Ta4MoSe10 in R3m, #160 was studied in rVV10, where its atomic volume equals 22.5 Å3/atom. Within Tersoff (force field), SiGe in Pmma is found to have an atomic volume of 21.3 Å3/atom.